Formula & Symmetry & Method & Result \\
\hline
AuCu₅La₆ & Immm & DFT (r2SCAN) & electrons per atom (filled shells, Au 5d) 9.5; band centre from the Fermi level (filled shells, Au 5d) -5.03 eV \\
As₂Hf₄PSb & P-6m2 & DFT (r2SCAN) & interband ε2 (3 eV) 10; interband ε2 (5 eV) 10 \\
Al₃Cu₆Ga & P2₁/m & DFT (r2SCAN) & nearest neighbours (Cu–Al) 2.50 Å; nearest neighbours (Cu–Cu) 2.57 Å; nearest neighbours (Cu–Ga) 2.57 Å \\
BaHf₂N₃ & Immm & DFT (r2SCAN) & states at Fermi level with spin-orbit coupling 0.26 per eV per atom \\